We ran rev-vdW-DF2 on Al(dmap)Cl2 adsorbed on Al/Ni-terminated NiAl(110) (dmap: 1-dimethylamino-2-propoxide) (remark: an adsorbate has partly split) and found that its C-O bond length of the adsorbed species is 1.45 Å, its Al-N bond length of the adsorbed species is 2.10 Å, its C-N bond length of the adsorbed species is 1.49 Å and its longest intra-adsorbate Al-Cl bond length is 2.68 Å.
We ran rev-vdW-DF2 on Al(CH$_3$CH(CH$_3$)O)(C$_2$H$_5$) adsorbed on Al-terminated Al$_3$Ti(110) and found that its C-O bond length of the adsorbed species is 1.46 Å.
We ran rev-vdW-DF2 on Rh(CH$_2$CHCH$_2$)(CO)$_2$ adsorption on Si-terminated MnP-type RhSi(011), axes ordered b < a < c and found that its C-O bond length of the adsorbed species is 1.18 Å.
When SiH2OCH(CH2N(CH3)2)(CH3) adsorbed on Ni/Si-terminated NiSi(111) is calculated with rev-vdW-DF2, the C-O bond length of the adsorbed species is 1.46 Å, the O-Si bond length of the adsorbed species is 1.80 Å and the longest intra-adsorbate Si-H bond length is 1.51 Å.